GGA-PBEsol run on Ti7IrSi8 (Pm) finished: lattice constant a = 4.940 Å, lattice constant b = 3.689 Å, lattice constant c = 12.59 Å, density = 5.444 g/cm³, mean distance to the nearest neighbour = 2.468 Å, β of the conventional cell = 90.97 °